Computed values

[r2SCAN meta-GGA] low-density amorphous InGaZnO₄ (4.75 g/cm³), O atom (bonded to 1 In and 2 Ga; 2.99 Å from the defect) at interstitial H (charge +1; as a hydroxyl; nearest metals Ga at 2.4 Å, Zn at 2.6 Å, Ga at 3.2 Å, In at 3.2 Å and Ga at 3.4 Å) (remark: such values missed their lab check; a learned potential made the glass; includes a lasting rearrangement of the glass): nuclear quadrupole coupling constant C_Q of ¹⁷O = 3.59 MHz, asymmetry η_Q of the quadrupole coupling tensor = 0.43
[LAK on r2SCAN geometries] amorphous indium gallium zinc oxide with an atomic ratio of In:Ga:Zn = 1:3:2, O atom (bonded to 3 Ga and 1 Zn; to 2 Ga and 1 Zn without the defect; 2.76 Å from the defect) at interstitial H (charge -1; as H on metal; nearest metals Zn at 1.7 Å, Zn at 1.7 Å, Zn at 2.4 Å, Zn at 3.1 Å and In at 3.1 Å) (remark: such values missed their lab check; a learned potential made the glass; usually not the lowest form at this charge): nuclear quadrupole coupling constant C_Q of ¹⁷O = 2.84 MHz
[HSE06 on r2SCAN geometries] amorphous gallium-zinc oxide (1:5 Ga:Zn), O atom (bonded to 1 Ga and 2 Zn; 3.89 Å from the defect) at interstitial H (charge -1; as a hydroxyl; nearest metals Zn at 2.5 Å, Zn at 2.5 Å, Zn at 2.6 Å, Zn at 2.6 Å and Zn at 3.1 Å) (remark: such values missed their lab check; a learned potential made the glass; metals trap two of the electrons, and in HSE06 such forms are almost never as stable as charge +1; includes a lasting rearrangement of the glass): nuclear quadrupole coupling constant C_Q of ¹⁷O = 5.27 MHz
[r2SCAN meta-GGA] amorphous indium gallium zinc oxide with an atomic ratio of In:Ga:Zn = 2:2:1, O atom (of a hydroxyl; neighbours Ga at 1.82 Å (which has 4 O), In at 2.13 Å (6 O); H at 1.010 Å; 1.01 Å from the defect) at interstitial H (charge +1; as a hydroxyl; nearest metals Ga at 2.3 Å, Ga at 2.3 Å, Zn at 2.4 Å, Zn at 2.5 Å and In at 2.6 Å) (remark: such values missed their lab check; a learned potential made the glass; includes a lasting rearrangement of the glass): nuclear quadrupole coupling constant C_Q of ¹⁷O = 5.19 MHz, asymmetry η_Q of the quadrupole coupling tensor = 0.41
[HSE06 on r2SCAN geometries] amorphous In-Ga-Zn oxide (In:Ga:Zn = 2:1:1), O atom (bonded to 2 In and 1 Ga; 1.69 Å from the defect) at interstitial H (charge -1; as a hydroxyl; nearest metals Zn at 2.5 Å, Zn at 2.6 Å, In at 2.6 Å, In at 2.8 Å and Ga at 2.8 Å) (remark: such values missed their lab check; a learned potential made the glass; metals trap two of the electrons, and in HSE06 such forms are almost never as stable as charge +1; includes a lasting rearrangement of the glass): nuclear quadrupole coupling constant C_Q of ¹⁷O = 2.80 MHz
[LAK on r2SCAN geometries] amorphous indium gallium zinc oxide with an atomic ratio of In:Ga:Zn = 3:1:1, O atom (bonded to 2 In, 1 Ga and 1 Zn; to 2 In and 1 Ga without the defect; 3.25 Å from the defect) at interstitial H (charge -1; as a hydroxyl; nearest metals In at 2.7 Å, In at 2.7 Å, In at 2.9 Å, In at 3.0 Å and Ga at 3.0 Å) (remark: such values missed their lab check; a learned potential made the glass; metals trap two of the electrons, and in HSE06 such forms are almost never as stable as charge +1): nuclear quadrupole coupling constant C_Q of ¹⁷O = 3.40 MHz
[r2SCAN meta-GGA] amorphous In-Ga-Zn oxide (In:Ga:Zn = 4:2:3), O atom (bonded to 2 In and 2 Zn at 1.92 to 2.53 Å), defect-free, quenched sample 4 (remark: such values missed their lab check; a learned potential made the glass): nuclear quadrupole coupling constant C_Q of ¹⁷O = 3.47 MHz, asymmetry η_Q of the quadrupole coupling tensor = 0.47
[LAK on r2SCAN geometries] amorphous indium-gallium oxide (1:1 In:Ga), O atom (of a hydroxyl; neighbours Ga at 1.98 Å (which has 5 O), Ga at 2.04 Å (5 O), In at 2.44 Å (5 O); H at 1.001 Å; 1.0 Å from the defect) at interstitial H (charge -1; as a hydroxyl; nearest metals Ga at 2.4 Å, Ga at 2.5 Å, Ga at 2.5 Å, Ga at 2.8 Å and In at 2.9 Å) (remark: such values missed their lab check; a learned potential made the glass; it may ionize in a larger cell; metals trap two of the electrons, and in HSE06 such forms are almost never as stable as charge +1; includes a lasting rearrangement of the glass): nuclear quadrupole coupling constant C_Q of ¹⁷O = -4.36 MHz, asymmetry η_Q of the quadrupole coupling tensor = 0.12
[r2SCAN meta-GGA] amorphous indium gallium zinc oxide with an atomic ratio of In:Ga:Zn = 5:1:6, O atom (bonded to 2 In and 2 Zn; 2.86 Å from the defect) at interstitial H (charge -1; as a hydroxyl; nearest metals In at 2.2 Å, Zn at 2.4 Å, Zn at 2.5 Å, In at 2.5 Å and In at 2.9 Å) (remark: such values missed their lab check; a learned potential made the glass; metals trap two of the electrons, and in HSE06 such forms are almost never as stable as charge +1; includes a lasting rearrangement of the glass): nuclear quadrupole coupling constant C_Q of ¹⁷O = 4.45 MHz, asymmetry η_Q of the quadrupole coupling tensor = 0.84
[HSE06 on r2SCAN geometries] amorphous indium gallium zinc oxide with an atomic ratio of In:Ga:Zn = 1:1:2, O atom (bonded to 1 In and 2 Zn; 1.70 Å from the defect) at interstitial H (charge +1; as a hydroxyl; nearest metals Zn at 2.2 Å, Zn at 2.5 Å, In at 2.6 Å, In at 2.8 Å and In at 2.8 Å) (remark: such values missed their lab check; a learned potential made the glass): nuclear quadrupole coupling constant C_Q of ¹⁷O = 3.62 MHz
[HSE06 on r2SCAN geometries] amorphous indium-zinc oxide (1:3 In:Zn), O atom (bonded to 1 In and 4 Zn; 3.04 Å from the defect) at an O vacancy (charge +2; the missing O was bonded to 1 In and 3 Zn; nearest metals Zn at 2.0 Å, Zn at 2.3 Å, In at 2.6 Å, Zn at 2.7 Å and Zn at 3.3 Å) (remark: such values missed their lab check; a learned potential made the glass): nuclear quadrupole coupling constant C_Q of ¹⁷O = 1.16 MHz
[HSE06 on r2SCAN geometries] amorphous indium gallium zinc oxide with an atomic ratio of In:Ga:Zn = 3:1:2, O atom (bonded to 3 In and 1 Ga; 3.62 Å from the defect) at an O vacancy holding one H (charge +1; as H on metal; the missing O was bonded to 3 In; nearest metals In at 2.0 Å, In at 2.3 Å, In at 2.5 Å, Zn at 3.6 Å and In at 3.7 Å) (remark: such values missed their lab check; a learned potential made the glass): nuclear quadrupole coupling constant C_Q of ¹⁷O = 3.27 MHz